Formula, Symmetry, Method, Result
Pd6ZnIn, P4/mmm, r2SCAN, unscreened intraband plasma energy 5.62 eV; smallest principal Drude plasma energy ħω_p 5.53 eV; Q_LSP (−ε′/ε″) at 633 nm 0.42; solar energy absorption of an opaque layer 34 %; visible light transmittance of a 10 nm film 23 %; hyperbolic window width 0.00 eV
Al₈Fe₄Th, "I4/mmm, no. 139", r2SCAN, unscreened intraband plasma energy 2.61 eV; smallest principal Drude plasma energy ħω_p 2.38 eV; lowest-energy plasmon 16.86 eV; solar energy absorption of an opaque layer 42 %; visible light transmittance of a 10 nm film 19 %; hyperbolic window width 0.00 eV
Hf₂O, "Pnnm, no. 58", r2SCAN, unscreened intraband plasma energy 3.17 eV; smallest principal Drude plasma energy ħω_p 2.45 eV; lowest-energy plasmon 15.00 eV; solar energy absorption of an opaque layer 52 %; visible light transmittance of a 10 nm film 33 %; hyperbolic window width 0.00 eV
Ga₇Ba, "C2/m, no. 12", r2SCAN, unscreened intraband plasma energy 4.69 eV; smallest principal Drude plasma energy ħω_p 3.63 eV; lowest-energy plasmon 12.14 eV; Q_LSP (−ε′/ε″) at 633 nm 0.35; solar energy absorption of an opaque layer 30 %; visible light transmittance of a 10 nm film 13 %
Cu₂Yb, "P6₃/mmc, no. 194", r2SCAN, unscreened intraband plasma energy 2.74 eV; smallest principal Drude plasma energy ħω_p 2.57 eV; lowest-energy plasmon 10.60 eV; Q_LSP (−ε′/ε″) at 633 nm 0.74; solar energy absorption of an opaque layer 32 %; visible light transmittance of a 10 nm film 31 %
AuPd₂Mg₂Sc₅, "P4/mbm, no. 127", r2SCAN, unscreened intraband plasma energy 2.77 eV; smallest principal Drude plasma energy ħω_p 2.37 eV; lowest-energy plasmon 11.90 eV; Q_LSP (−ε′/ε″) at 633 nm 0.36; solar energy absorption of an opaque layer 40 %; visible light transmittance of a 10 nm film 31 %
ordered SrCu₂Sb₀.₅As₁.₅, "P4̄m2, no. 115", r2SCAN, unscreened intraband plasma energy 4.51 eV; smallest principal Drude plasma energy ħω_p 1.90 eV; lowest-energy plasmon 14.17 eV; solar energy absorption of an opaque layer 50 %; visible light transmittance of a 10 nm film 46 %; hyperbolic window width 0.67 eV
bismuth phosphide, "C2/m, no. 12", r2SCAN+rVV10, unscreened intraband plasma energy 5.67 eV; smallest principal Drude plasma energy ħω_p 3.60 eV; lowest-energy plasmon 15.25 eV; Q_LSP (−ε′/ε″) at 633 nm 0.21; solar energy absorption of an opaque layer 38 %; visible light transmittance of a 10 nm film 31 %
ordered Hf₃In₀.₅Ga₀.₅, "P4/mmm, no. 123", r2SCAN, unscreened intraband plasma energy 3.44 eV; smallest principal Drude plasma energy ħω_p 3.30 eV; lowest-energy plasmon 16.89 eV; Q_LSP (−ε′/ε″) at 633 nm 0.30; solar energy absorption of an opaque layer 38 %; visible light transmittance of a 10 nm film 21 %
Ni₂La₂I, "P6̄m2, no. 187", r2SCAN+rVV10, unscreened intraband plasma energy 2.47 eV; smallest principal Drude plasma energy ħω_p 1.45 eV; lowest-energy plasmon 8.04 eV; solar energy absorption of an opaque layer 52 %; visible light transmittance of a 10 nm film 38 %; hyperbolic window width 0.00 eV
PtLaAs, "P6₃/mmc, no. 194", r2SCAN, unscreened intraband plasma energy 1.60 eV; smallest principal Drude plasma energy ħω_p 1.20 eV; lowest-energy plasmon 13.39 eV; solar energy absorption of an opaque layer 55 %; visible light transmittance of a 10 nm film 32 %; hyperbolic window width 0.00 eV
Cr₃V, "Fm3̄m, no. 225", r2SCAN, unscreened intraband plasma energy 5.13 eV; lowest-energy plasmon 10.15 eV; solar energy absorption of an opaque layer 45 %; visible light transmittance of a 10 nm film 13 %; average interband ε₂ between 800 and 2500 nm 12
Mo₂NbTa₂, "C2/m, no. 12", r2SCAN, unscreened intraband plasma energy 5.76 eV; smallest principal Drude plasma energy ħω_p 5.58 eV; lowest-energy plasmon 10.54 eV; Q_LSP (−ε′/ε″) at 633 nm 0.07; solar energy absorption of an opaque layer 34 %; visible light transmittance of a 10 nm film 19 %
ordered YIr₂Ga₁.₅Al₀.₅, "P4̄m2, no. 115", r2SCAN, unscreened intraband plasma energy 4.24 eV; smallest principal Drude plasma energy ħω_p 3.64 eV; lowest-energy plasmon 17.78 eV; solar energy absorption of an opaque layer 42 %; visible light transmittance of a 10 nm film 21 %; hyperbolic window width 0.00 eV
MgAg3Zn2, P4/mmm, r2SCAN, unscreened intraband plasma energy 8.50 eV; smallest principal Drude plasma energy ħω_p 7.50 eV; lowest-energy plasmon 7.52 eV; Q_LSP (−ε′/ε″) at 633 nm 2.0; solar energy absorption of an opaque layer 19 %; visible light transmittance of a 10 nm film 39 %
AlAu₂MgSr, "I4̄m2, no. 119", r2SCAN, unscreened intraband plasma energy 5.48 eV; smallest principal Drude plasma energy ħω_p 4.50 eV; lowest-energy plasmon 8.66 eV; Q_LSP (−ε′/ε″) at 633 nm 1.6; solar energy absorption of an opaque layer 27 %; visible light transmittance of a 10 nm film 36 %
HgCs₂I, "Cmcm, no. 63", r2SCAN+rVV10, unscreened intraband plasma energy 2.27 eV; smallest principal Drude plasma energy ħω_p 0.30 eV; lowest-energy plasmon 1.88 eV; spectral width of the transmission window above the plasmon 1.17 eV; solar energy absorption of an opaque layer 75 %; visible light transmittance of a 10 nm film 85 %
SnPt₂Gd, "P6₃/mmc, no. 194", r2SCAN, unscreened intraband plasma energy 4.87 eV; smallest principal Drude plasma energy ħω_p 3.38 eV; lowest-energy plasmon 13.35 eV; Q_LSP (−ε′/ε″) at 633 nm 0.20; solar energy absorption of an opaque layer 44 %; visible light transmittance of a 10 nm film 43 %
Ir₃V₂Nb, "P4/mmm, no. 123", r2SCAN, unscreened intraband plasma energy 6.06 eV; smallest principal Drude plasma energy ħω_p 4.90 eV; lowest-energy plasmon 13.01 eV; solar energy absorption of an opaque layer 38 %; visible light transmittance of a 10 nm film 11 %; hyperbolic window width 0.00 eV
InZrHf₂, "P4/mmm, no. 123", r2SCAN, unscreened intraband plasma energy 3.72 eV; smallest principal Drude plasma energy ħω_p 3.66 eV; lowest-energy plasmon 14.77 eV; Q_LSP (−ε′/ε″) at 633 nm 0.34; solar energy absorption of an opaque layer 38 %; visible light transmittance of a 10 nm film 24 %
ordered SrIn₀.₅Ga₁.₅, "Cm, no. 8", r2SCAN, unscreened intraband plasma energy 2.68 eV; smallest principal Drude plasma energy ħω_p 2.27 eV; lowest-energy plasmon 11.96 eV; solar energy absorption of an opaque layer 42 %; visible light transmittance of a 10 nm film 13 %; hyperbolic window width 0.00 eV
A15 IrMo₃, -, r2SCAN, unscreened intraband plasma energy 4.51 eV; lowest-energy plasmon 10.84 eV; Q_LSP (−ε′/ε″) at 633 nm 0.35; solar energy absorption of an opaque layer 28 %; visible light transmittance of a 10 nm film 11 %; average interband ε₂ between 800 and 2500 nm 90
Al₂Ag₃Mg, "P6₃/mmc, no. 194", r2SCAN, unscreened intraband plasma energy 6.87 eV; smallest principal Drude plasma energy ħω_p 6.72 eV; lowest-energy plasmon 11.57 eV; Q_LSP (−ε′/ε″) at 633 nm 0.79; solar energy absorption of an opaque layer 24 %; visible light transmittance of a 10 nm film 20 %
Pd₂YSi₂, "I4/mmm, no. 139", r2SCAN, unscreened intraband plasma energy 5.56 eV; smallest principal Drude plasma energy ħω_p 4.74 eV; lowest-energy plasmon 15.98 eV; Q_LSP (−ε′/ε″) at 633 nm 0.49; solar energy absorption of an opaque layer 39 %; visible light transmittance of a 10 nm film 43 %